Computed values

Calculations on Zn on In's site in zinc-blende InAs (F-43m) (charge -1) with r2SCAN (remark: the host's gap nearly or wholly closes in this functional) yield a Zn–As bond-stretching force constant (4 nearest As neighbours) of 3.6 eV/Å².